Calculated properties

orthorhombic Ba$_2$CdSe$_3$ (space group Pnma, No. 62) by DFT-r2SCAN → high-frequency dielectric constant ε$_∞$ (r2SCAN) 5.55
monoclinic Ba$_8$MgSn$_7$O$_{16}$ (space group Cm, No. 8) by DFT-r2SCAN → high-frequency dielectric constant ε$_∞$ (r2SCAN) 5.18
Th2S3-type Ti$_2$O$_3$ by DFT-r2SCAN → high-frequency dielectric constant ε$_∞$ (r2SCAN) 16.71 [observed: Ti2O3 (R-3c): electronic permittivity = 27.7 (along c, IR reflectance oscillator fit)]
Ag3ScCl6 (space group R-3) by DFT-r2SCAN → high-frequency dielectric constant ε$_∞$ (r2SCAN) 4.01
NbS$_3$-I by DFT-r2SCAN → high-frequency dielectric constant ε$_∞$ (r2SCAN) 9.46
tetragonal CuGa$_3$As$_2$Te$_2$ (space group P$\bar{4}$m2, No. 115) by DFT-r2SCAN → high-frequency dielectric constant ε$_∞$ (r2SCAN) 12.24
BaVN2 (space group Cmce) by DFT-r2SCAN → high-frequency dielectric constant ε$_∞$ (r2SCAN) 13.63
tetragonal MgHgSi$_2$As$_4$ (space group I$\bar{4}$, No. 82) by DFT-r2SCAN → high-frequency dielectric constant ε$_∞$ (r2SCAN) 11.53
triclinic Ba$_3$Ga$_4$O$_9$ (space group P$\bar{1}$, No. 2) by DFT-r2SCAN → high-frequency dielectric constant ε$_∞$ (r2SCAN) 3.23
rhombohedral CsPt$_2$Se$_3$ (space group R$\bar{3}$m, No. 166) by DFT-r2SCAN → high-frequency dielectric constant ε$_∞$ (r2SCAN) 8.37
monoclinic K$_2$CdSnO$_4$ (space group C2, No. 5) by DFT-r2SCAN → high-frequency dielectric constant ε$_∞$ (r2SCAN) 3.36
orthorhombic Li$_2$Ga$_2$GeS$_6$ (space group Fdd2, No. 43) by DFT-r2SCAN → high-frequency dielectric constant ε$_∞$ (r2SCAN) 4.65